Q: What does DFT-r2SCAN give for Ni4Au (R-3m)?
A: The density of states within about 0.2 eV of the Fermi level is 1.131 states/eV per atom, the spin polarisation near the Fermi level is -74.25 % and the largest spin moment on one atom is 0.852 μB.